## corundum (Al2O3), Os_Al, charge +2, spin 3/2, about C3 symmetry, nucleus: Al with 6 O at 1.80 to 2.07 Å, 2.9 Å from the atom with the most spin, mean of 3 alike
HSE06 results
e²qQ/h of ²⁷Al: -3.63 MHz
ηQ: 0.16
Voronoi spin population of the atom: 0.004 electrons
PAW-sphere s spin population of the atom: 0.002 electrons
p contribution to the site's PAW-sphere spin magnetisation: 0.001 electrons

## AlN, Hf_Al–Mg_Al complex, charge +1, spin 1/2, about Cs symmetry, nucleus: Al with 4 N at 1.89 to 1.90 Å, 2.85 Å from the atom with the most spin
r2SCAN on HSE06 geometries results
e²qQ/h of ²⁷Al: 1.45 MHz
Voronoi spin population of the atom: -0.005 electrons